First-principles data

* ZrHfSe₂Te₂ (P2/m), S_Te center, substitution level 1/8: r2SCAN+D3(BJ) substitution energy -1.28 eV